First-principles data

According to optB88-vdW//r²SCAN+rVV10, the reaction Si2Cl6 → Si2Cl5* + Cl* on clean W(110) surface (in-plane cell area 1.13 nm²) (remark: r2SCAN+rVV10 missed its lab check on barriers; a lower, reacted state exists) has an Ea from the adsorbed state of 0.18 eV.
According to r²SCAN with HSE06 band edges, the Ca_Si defect in tetragonal GeSi3 [P-4m2, tetragonal] (at the 2g position of the ordered alloy, a site surrounded by 2 Si and 2 Ge atoms at 2.38 Å on average, under growth where the defect forms most readily, with Ca and Si chemical potentials of -1.65 and 0 eV relative to their elemental values) (remark: not converged with the cell's size; not checked against measurements) has a formation energy E_f of the defect with charge -1 for a Fermi level at the top of the valence band of 4.84 eV and a formation energy E_f of the defect with charge -2 for a Fermi level at the top of the valence band of 5.67 eV.
According to harmonic transition-state theory on r²SCAN+rVV10//rev-vdW-DF2, the reaction Ir(cod)* → Ir* + cod* on Ir(211) (cod: 1,5-cyclooctadiene) (remark: the same calculation in rev-vdW-DF2 missed its lab check on barriers; only an estimate, as no saddle converged) has a log10 of the rate constant of the forward reaction in s⁻¹ at 200 °C of -0.8, a log10 of the rate constant of the forward reaction in s⁻¹ at 300 °C of 1.6, a log10 of the rate constant of the forward reaction in s⁻¹ at 400 °C of 3.3 and a log10 of the reverse reaction rate per site in s⁻¹ at unit coverages and 300 °C of 2.8.
According to optB88-vdW//rev-vdW-DF2, the surface reaction SiH2N(C(CH3)(NCH3))(CH3)(ads) → Me-amd(ads) + SiH2(ads) on NiSi2(111) (Si termination) (Me-amd: N,N'-dimethylacetamidinate) (remark: the same calculation in rev-vdW-DF2 missed its lab check) has an Ea from the adsorbed reactant of 0.71 eV.
At the ωB97X-D3(BJ) level, the complex between the products RuCl(CO)3 and HCl of the gas-phase RuCl2(CO)3 + H abstraction reaction (S = 1/2) shows a d(Ru–Cl) for the bond broken by the reaction of 2.74 Å, a Mayer bond order of the Ru–Cl bond broken in the reaction of 0.33, a H-Cl internuclear distance for the bond formed in going from reactants to products of 1.31 Å and a Mayer bond order of the H–Cl bond formed in the reaction of 0.87.
At the scalar-relativistic r²SCAN level, an isolated system of one neutral potassium atom and one neutral titanium atom (energies in the center-of-mass system, classical scattering by the repulsive branch of the lowest state identified) (remark: not checked against measurements) shows a MTCS at 100 eV of 3.45 Å², a MTCS at 300 eV of 1.95 Å², a MTCS at 1000 eV of 0.956 Å² and a MTCS at 3000 eV of 0.433 Å².
According to r²SCAN + a Boltzmann size-effect model, tetragonal yttrium gold silicide (YAu2Si2) [I4/mmm, tetragonal] ((111) single crystal, in-plane transport perpendicular to [1-10], fully diffuse surface scattering (p = 0)) (remark: not checked against measurements; its bulk resistivity comes from a calculation that missed its lab check) has a square-wire resistivity at 295 K and 5 nm linewidth of 46.2 μΩ-cm, a square-wire resistivity at 295 K and 10 nm linewidth of 31.7 μΩ-cm and a square-wire resistivity at 295 K and 20 nm linewidth of 24.5 μΩ-cm.
According to DFT (r2SCAN), the Pd_Sn defect in tetragonal rutile SnO2 has a palladium Bader net charge at a total defect charge of +1 of 1.68 e and a palladium Bader net charge at a total defect charge of 0 of 1.59 e.